Formula & Case & Method & Remark & O-Ir bond distance [Å] & Interatomic distance of the O-Si bond (substrate to adsorbate) [Å] \\
\hline
Ir(111), with a quarter layer of O in fcc hollows (2×2) & surface O atom (bonded to Ir, and to Si of the adsorbate; 0.8 Å above the adsorbate-free surface's top heavy atom) beside intact adsorbed SiF2, coverage 0.98 per nm² & r2SCAN+rVV10 & a bond of the surface opens & 2.01 & 1.63 \\